{"compound": "scrutinyite-type O2Sn", "system": "+1.8% shear strain between [010] and [100]", "method": "PBEsol", "remark": "doubtful", "mean electronic relative permittivity": 4.836, "long-wavelength refractive index (mean over directions)": 2.199, "experimental value": "unstrained O2Sn (P42/mnm): refractive index 1.997 (at 589 nm); unstrained O2Sn (rutile, P42/mnm): electronic permittivity 4 (directional average)"}
{"compound": "Cs2AgGaF6", "space_group": "Fm-3m", "method": "PBEsol", "mean electronic relative permittivity": 2.729, "long-wavelength refractive index (mean over directions)": 1.652, "birefringence (extraordinary less ordinary index)": 0.000}
{"compound": "O6Sc3Y", "space_group": "No. 148", "method": "PBEsol", "mean electronic relative permittivity": 4.556, "long-wavelength refractive index (mean over directions)": 2.135, "birefringence (extraordinary less ordinary index)": 0.018}
{"compound": "SrAlInSnO6", "space_group": "R3", "method": "PBEsol", "mean electronic relative permittivity": 3.492, "long-wavelength refractive index (mean over directions)": 1.869, "birefringence (extraordinary less ordinary index)": -0.191}
{"compound": "Cd2S3SeZn2", "space_group": "No. 35", "system": "+2.4% uniaxial strain along [010]", "method": "PBEsol", "remark": "doubtful", "mean electronic relative permittivity": 6.661, "long-wavelength refractive index (mean over directions)": 2.581}
{"compound": "GaNaO4Zn2", "space_group": "No. 121", "method": "PBEsol", "mean electronic relative permittivity": 4.014, "long-wavelength refractive index (mean over directions)": 2.004}
{"compound": "Ba2Lu2O5", "space_group": "No. 123", "system": "-3% biaxial strain in the (001) plane", "method": "r²SCAN", "mean electronic relative permittivity": 4.052, "long-wavelength refractive index (mean over directions)": 2.013, "birefringence (extraordinary less ordinary index)": 0.025}
{"compound": "Ag4Al4O3S5", "space_group": "No. 1", "method": "PBEsol", "mean electronic relative permittivity": 5.663, "long-wavelength refractive index (mean over directions)": 2.380}
{"compound": "Ba3O2P2Se6", "space_group": "No. 164", "system": "+0.75% biaxial strain in the (0001) plane", "method": "PBEsol", "remark": "doubtful", "mean electronic relative permittivity": 5.459, "long-wavelength refractive index (mean over directions)": 2.337}
{"compound": "AgBC4N4", "space_group": "No. 215", "system": "-3% uniaxial strain along [001], other dimensions held", "method": "LDA", "mean electronic relative permittivity": 2.603, "long-wavelength refractive index (mean over directions)": 1.613, "birefringence (extraordinary less ordinary index)": -0.015}
{"compound": "Br2Cl4Cs2Te", "space_group": "No. 139", "method": "LDA", "mean electronic relative permittivity": 3.564, "long-wavelength refractive index (mean over directions)": 1.888, "birefringence (extraordinary less ordinary index)": 0.095}
{"compound": "La3P3Se2Sr3Te", "space_group": "No. 8", "method": "PBEsol", "remark": "doubtful", "mean electronic relative permittivity": 9.226, "long-wavelength refractive index (mean over directions)": 3.037}
{"compound": "c-In2O3", "system": "+2.4% biaxial strain in the (001) plane, other dimensions held", "method": "PBEsol", "remark": "doubtful", "mean electronic relative permittivity": 5.197, "long-wavelength refractive index (mean over directions)": 2.280, "experimental value": "unstrained In2O3 (Ia-3): electronic permittivity 4.5, refractive index 2.043 (single crystal, at 800 nm)"}
{"compound": "CdO5Zn4", "space_group": "No. 160", "method": "r²SCAN", "remark": "doubtful", "mean electronic relative permittivity": 5.248, "long-wavelength refractive index (mean over directions)": 2.291}
{"compound": "Ag2C3CuN3S3", "space_group": "No. 8", "system": "+2.4% biaxial strain in the (001) plane", "method": "r2SCAN+D3(BJ)-ATM", "mean electronic relative permittivity": 3.633, "long-wavelength refractive index (mean over directions)": 1.906}
{"compound": "CsInTe2", "space_group": "I-4m2", "method": "PBEsol", "remark": "doubtful", "mean electronic relative permittivity": 7.311, "mean lattice thermal conductivity at 300 K [W/(m K)]": 1.160, "lattice thermal conductivity across the c axis at 300 K [W/(m K)]": 1.363, "lattice thermal conductivity along the c axis at 300 K [W/(m K)]": 0.753, "mean lattice thermal conductivity at 300 K with a single isotope of each element [W/(m K)]": 1.167, "long-wavelength refractive index (mean over directions)": 2.704}
{"compound": "Ga2Se6Zn3", "space_group": "No. 146", "system": "+2% uniaxial strain along [0001]", "method": "PBEsol", "remark": "doubtful", "mean electronic relative permittivity": 7.622, "long-wavelength refractive index (mean over directions)": 2.761}
{"compound": "Ca2SnTe3", "space_group": "No. 71", "system": "-2% uniaxial strain along [010]", "method": "PBEsol", "remark": "doubtful", "mean electronic relative permittivity": 12.98, "long-wavelength refractive index (mean over directions)": 3.603}
{"compound": "Zn3Al2S5Se", "space_group": "R3", "method": "EV93", "mean electronic relative permittivity": 5.017, "long-wavelength refractive index (mean over directions)": 2.240, "birefringence (extraordinary less ordinary index)": 0.013}
{"compound": "Pb4STe3", "space_group": "C2/m", "system": "-1.5% uniaxial strain along [010]", "method": "r²SCAN", "remark": "doubtful", "mean electronic relative permittivity": 20.45, "long-wavelength refractive index (mean over directions)": 4.522}
{"compound": "As4Li4Mg3Zn", "space_group": "No. 215", "method": "PBEsol", "remark": "doubtful", "mean electronic relative permittivity": 8.990, "mean lattice thermal conductivity at 300 K [W/(m K)]": 5.318, "mean lattice thermal conductivity at 300 K with a single isotope of each element [W/(m K)]": 5.426, "long-wavelength refractive index (mean over directions)": 2.998}
{"compound": "CdHgS2", "space_group": "C2", "system": "+1.2% biaxial strain in the (010) plane", "method": "r²SCAN", "remark": "doubtful", "mean electronic relative permittivity": 7.620, "long-wavelength refractive index (mean over directions)": 2.760}
{"compound": "BaSn2Te4Tl2", "space_group": "No. 12", "system": "-1.5% uniaxial strain along [010]", "method": "r²SCAN", "remark": "doubtful", "mean electronic relative permittivity": 12.32, "long-wavelength refractive index (mean over directions)": 3.510}
{"compound": "Br6CdCsSc", "space_group": "No. 149", "method": "GAM", "mean electronic relative permittivity": 3.175, "long-wavelength refractive index (mean over directions)": 1.782, "birefringence (extraordinary less ordinary index)": -0.167}
{"compound": "InPSTe3", "space_group": "No. 1", "method": "r2SCAN+D4", "remark": "doubtful", "mean electronic relative permittivity": 8.924, "long-wavelength refractive index (mean over directions)": 2.987}
{"compound": "Cd2NaP2Rb", "space_group": "No. 99", "system": "on the lattice of RbNaMg2P2", "method": "r²SCAN", "remark": "doubtful", "mean electronic relative permittivity": 8.084, "long-wavelength refractive index (mean over directions)": 2.843}
{"compound": "CaF6Pb", "space_group": "No. 225", "method": "PBEsol", "mean electronic relative permittivity": 2.079, "long-wavelength refractive index (mean over directions)": 1.442, "birefringence (extraordinary less ordinary index)": 0.000, "lowest optical phonon at the zone centre (negative if imaginary) [cm⁻¹]": -25.77}
{"compound": "Mg2SiGeAs4", "space_group": "I-4", "method": "PBEsol", "remark": "doubtful", "mean electronic relative permittivity": 11.24, "long-wavelength refractive index (mean over directions)": 3.352}
{"compound": "Mg2CdZn3O6", "space_group": "P3m1", "system": "+0.8% biaxial strain in the (10-10) plane", "method": "PBEsol", "remark": "doubtful", "mean electronic relative permittivity": 4.865, "long-wavelength refractive index (mean over directions)": 2.206}
{"compound": "Mg3SSeTe2Zn", "space_group": "No. 6", "method": "r2SCAN+D4", "mean electronic relative permittivity": 5.120, "long-wavelength refractive index (mean over directions)": 2.263}
{"compound": "KNa2Sc3Se6", "space_group": "No. 8", "method": "r2SCAN+D3(BJ)", "mean electronic relative permittivity": 6.067, "long-wavelength refractive index (mean over directions)": 2.463}
{"compound": "Al8P3As4Sb", "space_group": "Pm", "method": "r²SCAN", "remark": "doubtful", "mean electronic relative permittivity": 8.182, "long-wavelength refractive index (mean over directions)": 2.860}